We ran r2SCAN ΔSCF on an O atom (bonded to 1 Si at 1.68 Å, 2 Hf at 2.18 to 2.26 Å and 1 Ti at 2.34 Å; bonded to the added Si; 2.3 Å into the monoclinic HfO2(010) from the electrode's outer plane) at Si on Hf's site (3.1 Å into the monoclinic HfO2(010) from the electrode's outer plane) in a stack of TiN(001)/m-HfO2(010)/TiN(001) stack (remark: atoms' shifts narrowly missed their lab check; one small model of the interface; the stack has a lower, rebuilt form; includes a wider rearrangement of the stack; the oxide's binding energies are probably too high) and found that its Fermi-level-referenced O 1s binding energy (calibrated with one measured line) is 532.80 eV. We ran HSE06 ΔSCF on r2SCAN+rVV10 geometries on a surface O atom (bonded to 2 Hf, and to C of the adsorbate; 0.1 Å below the adsorbate-free surface's top heavy atom) beside intact adsorbed hexafluoroacetylacetone (enol) on fluorinated monoclinic HfO2(001) surface with 7.6 bridging F atoms per nm² (at a coverage of 0.95/nm²) (remark: its lab check passed, but had no case like this; one of several forms of this termination; the surface is metastable, as it has a lower form; at best metastable, as a reacted form is lower) and found that its O 1s binding energy (referenced to the vacuum level of the adsorbate-free surface, calibrated to one measured line) is 538.05 eV and its binding energy offset of the oxygen 1s photoemission peak from the substrate's own peak is 1.57 eV. When a surface O atom (bonded to H and Ta, and to Al of the adsorbate; 2.2 Å below the adsorbate-free surface's top heavy atom) beside the adsorbed product of the step O-H* + AlEt3 → O-AlEt2* + C2H6 on amorphous Ta2O5 with 4.7 OH per nm² (coverage 0.79 per nm²) is calculated with r2SCAN ΔSCF on r2SCAN+rVV10 geometries (remark: its lab check passed, but had no case like this; one small patch, and a learned potential made the glass; the surface is metastable, as it has a lower form; the product may have lower forms), the O 1s binding energy (referenced to the vacuum level of the adsorbate-free surface, calibrated to one measured line) is 536.57 eV, the binding energy offset of the oxygen 1s photoemission peak from the substrate's own peak is 1.34 eV, the O 1s CLS in the initial-state approximation, relative to the substrate peak is 0.06 eV and the final-state relaxation term in BE(O 1s) − BE(substrate O 1s) is 1.28 eV. When a surface O atom (bonded to 2 Si, and to Hf of the adsorbate; level with the adsorbate-free surface's top heavy atom; one of 2 alike) beside the adsorbed product of the step HfCl4 → HfCl3* + Cl* on bare α-quartz SiO2(0001), closed by siloxane bridges (coverage 0.70 per nm²) is calculated with HSE06 ΔSCF on r2SCAN+rVV10 geometries (remark: its lab check passed, but had no case like this; the product may have lower forms), the O 1s binding energy (referenced to the vacuum level of the adsorbate-free surface, calibrated to one measured line) is 538.99 eV and the binding energy offset of the oxygen 1s photoemission peak from the substrate's own peak is 0.69 eV. We ran HSE06 ΔSCF on r2SCAN+rVV10 geometries on a surface O atom (bonded to 2 Zr, and to Ta of the adsorbate; level with the adsorbate-free surface's top heavy atom; one of 2 alike) beside the adsorbed product of the step O-H* + Ta(NMe2)5 → O-Ta(NMe2)4* + HNMe2 on hydroxylated monoclinic ZrO2(001), with 7.5 bridging OH per nm² (coverage 0.93 per nm²) (remark: its lab check passed, but had no case like this; the product may have lower forms) and found that its O 1s binding energy (referenced to the vacuum level of the adsorbate-free surface, calibrated to one measured line) is 534.75 eV and its binding energy offset of the oxygen 1s photoemission peak from the substrate's own peak is -0.30 eV. When an O atom (in C2H4O2; bonded to H and C) of reacted acetic acid (inserted into a surface Si-Si bond) on clean Si(111)-(2×2) adatom–rest-atom surface (at a coverage of 0.65/nm²) is calculated with PBEsol ΔSCF on r2SCAN+rVV10 geometries (remark: the real surface's full reconstruction is left out; other products may be lower), the O 1s binding energy (referenced to the vacuum level of the adsorbate-free surface, calibrated to one measured line) is 536.71 eV. When a surface O atom (bonded to Zn, and to W of the adsorbate; 0.2 Å above the adsorbate-free surface's top heavy atom) beside reacted WF6 (split into F5W (on O and Zn) and F (on Zn)) on fluorinated hexagonal (wurtzite) ZnO(10-10) with a surface F density of 11.9 nm⁻² (at a coverage of 0.75/nm²) is calculated with r2SCAN ΔSCF on r2SCAN+rVV10 geometries (remark: its lab check passed, but had no case like this; the surface is metastable, as it has a lower form; other products may be lower; less sure, as electrons probably drifted into a level that the hole pulls down), the O 1s binding energy (referenced to the vacuum level of the adsorbate-free surface, calibrated to one measured line) is 538.72 eV, the binding energy offset of the oxygen 1s photoemission peak from the substrate's own peak is 1.54 eV and the final-state relaxation term in BE(O 1s) − BE(substrate O 1s) is 0.52 eV. When a surface O atom (bonded to 3 Al; 2.4 Å below the adsorbate-free surface's top heavy atom) beside reacted HNMe2 (turned into C2H8N (with H from the slab, with no bond to the surface)) on OH-terminated α-Al2O3(0001) with terminal and bridging OH densities of 5.1 and 5.1 nm⁻², respectively (at a coverage of 0.73/nm²) is calculated with r2SCAN ΔSCF on r2SCAN+rVV10 geometries (remark: other products may be lower), the O 1s binding energy (referenced to the vacuum level of the adsorbate-free surface, calibrated to one measured line) is 536.02 eV, the binding energy offset of the oxygen 1s photoemission peak from the substrate's own peak is -0.50 eV, the O 1s CLS in the initial-state approximation, relative to the substrate peak is -0.75 eV and the final-state relaxation term in BE(O 1s) − BE(substrate O 1s) is 0.25 eV. When an O atom (in C5O5W; bonded to C; O-C 1.13 Å) of the adsorbed product of the step W(CO)6 → W(CO)5* + CO* on Pt(111) (clean surface) (at a coverage of 0.94/nm²) is calculated with RPBE ΔSCF on r2SCAN+rVV10 geometries (remark: its lab check passed, but had no case like this; the program warned about the relaxation's electronic state; the product may have lower forms; a charge-transfer final state, so the main line may lie higher), the O 1s BE (vs. EF, one-point calibration to experiment) is 532.58 eV. When an O atom (bonded to 1 Si at 1.67 Å and 2 Hf at 2.13 to 2.24 Å; bonded to the added Si; 4.4 Å into the monoclinic HfO2(001) from the electrode's outer plane) at Si on Hf's site (2.9 Å into the monoclinic HfO2(001) from the electrode's outer plane) in a stack of monoclinic HfO2(001) between Ti3AlC(001) electrodes is calculated with LAK ΔSCF on r2SCAN geometries (remark: atoms' shifts narrowly missed their lab check; one small model of the interface; the stack's own moments are left out; the oxide's binding energies are probably too high), the Fermi-level-referenced O 1s binding energy (calibrated with one measured line) is 532.69 eV. When an O atom (in O3Ru; bonded to Ru, and to Si of the surface) of reacted RuO4 (split into O2Ru (on Ge and Si), O (on Si) and O (on Ge and Si)) on OH/H-terminated Si0.5Ge0.5(100) (OH on Si and H on Ge of each dimer, alternating sides along the row) (at a coverage of 0.82/nm²) is calculated with HSE06 ΔSCF on r2SCAN+rVV10 geometries (remark: its lab check passed, but had no case like this; one random arrangement of the alloy; other products may be lower; less sure, as electrons probably drifted into a level that the hole pulls down), the O 1s binding energy (referenced to the vacuum level of the adsorbate-free surface, calibrated to one measured line) is 534.86 eV. When an O atom (in CH4AlO; bonded to H and Al, and to La of the surface; accepting 2 H bonds from O) of the adsorbed product of the step O-AlMe2* + H2O → O-AlMe(OH)* + CH4 (earlier: AlMe3 monomer binds at O-H and loses Me as CH4) on La2O3(0001) (hexagonal, hydroxylated, 10.0 OH/nm²) (at a coverage of 0.83/nm²) is calculated with PBEsol ΔSCF on r2SCAN+rVV10 geometries (remark: its lab check passed, but had no case like this; one of several forms of this termination; the surface is metastable, as it has a lower form; the product may have lower forms; a little less sure, as it converged slowly), the O 1s binding energy (referenced to the vacuum level of the adsorbate-free surface, calibrated to one measured line) is 535.91 eV. We ran HSE06 ΔSCF on r2SCAN+rVV10 geometries on a surface O atom (bonded to H and 2 Ga; 0.1 Å below the adsorbate-free surface's top heavy atom) beside the adsorbed product of the step H2 → H* + H* (H2 dissociates at a bond to H) on bare (010) face of beta-Ga2O3 (at a coverage of 0.73/nm²) (remark: its lab check passed, but had no case like this; the surface is metastable, as it has a lower form; the product may have lower forms) and found that its O 1s binding energy (referenced to the vacuum level of the adsorbate-free surface, calibrated to one measured line) is 538.12 eV and its binding energy offset of the oxygen 1s photoemission peak from the substrate's own peak is 1.83 eV. When a surface O atom (bonded to H and 3 In; 0.1 Å above the adsorbate-free surface's top heavy atom) beside reacted HCl (split into Cl (on In) and H (on O)) on clean (111) facet of bixbyite-structured In2O3 (at a coverage of 0.56/nm²) is calculated with PBEsol ΔSCF on r2SCAN+rVV10 geometries (remark: its lab check passed, but had no case like this; other products may be lower), the O 1s binding energy (referenced to the vacuum level of the adsorbate-free surface, calibrated to one measured line) is 537.08 eV and the binding energy offset of the oxygen 1s photoemission peak from the substrate's own peak is 1.98 eV.